DFT results

[SevenNet-l3i5 (machine-learned potential)] post-perovskite Ga2O3: total-energy difference E − E_R-3c = 254.1 meV atom⁻¹